With r²SCAN, we obtain for the (100) surface of Ru5Pt4 (space group I4/mmm) (8.1 Å film) a work function φ of 4.63 eV.
With r²SCAN, we obtain for trigonal Hf₁₀Ga₆C (10-11) (space group P-31m, #162) (8.7 Å film) an avg. NN distance rNN of 2.539 angstrom, a vertical distance between the film's topmost and bottommost nuclei of 7.940 angstrom and a shortest interatomic distance of 2.116 angstrom.
With HSE03, we obtain for P substituting for N (site 2 of 2) in Hf7TiC6N2 (space group Cm) (1 in 4) an electronic density of states near the Fermi level (within about 0.4 eV) of 0.125 states/eV per atom.
Calculations on As substituting for S in K2CuVS4 (space group Fddd) (1 in 16) with r2SCAN+rVV10 yield a substitution energy of 2.44 eV.
With HISS, we obtain for tetragonal Li₂CdSiS₄ (100) (space group I-4, #82) (8.4 Å film) (remark: doubtful: it includes the strain energy of another functional's geometry) an E_surf of 0.60 J/m².
With r²SCAN, we obtain for a neutral Ge vacancy in rhombohedral SrNiGe₂ (space group R-3m, #166) (32-atom cell) an electronic density of states near the Fermi level (within about 0.4 eV) of 0.362 states/eV per atom.
With HSE06, we obtain for a neutral Ta-on-W antisite in TaWMoSi6 (space group I4mm) (36-atom cell, from the pure elements) (remark: doubtful: it includes the strain energy of another functional's geometry) a ΔEf of -0.20 eV.
Calculations on a neutral Se vacancy (site 3 of 6) in triclinic RaGa₂SiSe₆ (space group P1, #1) (30-atom cell) with M06-SX yield a computed maximum gap around the Fermi energy of 3.178 eV and a computed HOMO-LUMO gap of 3.178 eV.
With r²SCAN, we obtain for cubic TaFe (110) (space group Pm-3m, #221) (8.6 Å film) (remark: doubtful) an atomic orbital magnetic moment (most magnetic element) of 0.031 Bohr magnetons.
Calculations on trigonal ZnHg₇Se₄Te₄ (space group P3m1, #156) with HSE06 yield a computed energy band gap of 0.00 eV.
Calculations on tetragonal Pb₄SnSSe₄ (110) (space group I4/m, #87) (13.5 Å film) with LAK (remark: doubtful: it includes the strain energy of another functional's geometry) yield an E_surf of 0.23 J/m².
With r2SCAN-L, we obtain for a neutral H interstitial in CaLaN4 (space group C2) (24-atom cell) an electronic density of states near the Fermi level (within about 0.4 eV) of 0.456 states/eV per atom.